Simulation summary

compound  method  average volume per atom [Å3/atom]
Ti2AlN MAX phase  r2SCAN-L  13